Calculated properties

Ruddlesden-Popper Fe2Sr3O6 by GGA-PBEsol (remark: not the ground state) => near-Fermi-level density of states (DOS, window half-width ≈ 0.4 eV) 0.418 states/eV per atom, spin polarisation of the electronic states near the Fermi level -64.04 %, maximum local spin moment 3.236 μ_B
ordered CdS0.25Se0.75 [Pmn2_1], external pressure of 3 GPa by Stillinger-Weber (force field) => atomic volume 25.6 Å³ per atom